DFT results

Ge₂BiSb₃Te₈ (Cm) by DFT-LDA → calculated largest Eg near the Fermi energy 0.246 eV, calculated gap between the highest occupied and lowest unoccupied levels 0.246 eV
WInO₄ (P2₁/c) by PET-OMAD-S (machine-learned potential) → bulk elastic modulus 178 GPa
MgIrRhAl (F4̄3m) by r2SCAN meta-GGA → average volume per atom 13.9 Å³/atom
ScPd₆Ga₂ (C2/m) by r2SCAN+D3(BJ) → D(E) averaged from about 0.2 eV below to about 0.2 eV above EF 0.383 states/eV per atom
YRh₂Zn₄(001) surface (P4₂/mnm), 10.3 Å film by HSE06 hybrid DFT → calculated band gap 0.00 eV
PbMn₂Br₆ (C2/m), two-dimensional structure, 2 layers by TASK → max. atomic spin moment ms 4.629 Bohr magnetons
SnGeTe₃ (Ima2), copper-on-tin substitution (Cu_Sn), 1 in 6 by r2SCAN meta-GGA → D(E) averaged from about 0.4 eV below to about 0.4 eV above EF 0.215 states/eV per atom
ScInS₂ (P6₃/mmc) by HSE06 hybrid DFT → ΔEf -1.47 eV/atom
CaMgCu₂P₂ (P3̄m1) by BEEF-vdW → D(E) averaged from about 0.4 eV below to about 0.4 eV above EF 0.086 states/eV per atom
Cu2ZrS3 (P21/m), sheet, 3 layers by r2SCAN+D3(BJ) → E_vac − E_CBM 4.74 eV
ZrTi₃N₂ (Amm2) by MACE-MPA-0 (machine-learned potential) → ΔEf -1.28 eV/atom
B2 iron monosilicide(110) surface, 17.4 Å film by DFT-LDA → specific surface energy 2.07 J m⁻²